First-principles data

When Ba1 Br2 I2 Sr1 [Pmn2_1] is calculated with rev-vdW-DF2 (remark: doubtful: it includes the strain energy of another functional's geometry), the energy of mixing ΔE_mix (reference states: BaIBr and SrIBr, both in space group Pnma) is 5.315 meV per atom.